According to TASK on r2SCAN geometries, Si3Ge (P-4m2) with Al on 12.5% of the Ge sites (1.5×10²¹ cm⁻³) (ordered alloy, periodic array of neutral dopants, at the undoped r2SCAN lattice, no spin-orbit coupling) (remark: not checked against measurements) has an energy of the conduction valley at 0.33 of the way from Γ to Z relative to the band edge (undoped host) of 0.254 eV and a change on doping in the energy of the conduction valley at 0.33 of the way from Γ to Z relative to the band edge of -0.051 eV.